Calculated properties

Li2Si2O5 [Ccc2] was studied in HSE06, where its static dielectric constant equals 5.0.

Within r2SCAN+rVV10, CaGa2Ge2O8 [P-1] is found to have a formation energy from the elements of -2.20 eV atom⁻¹.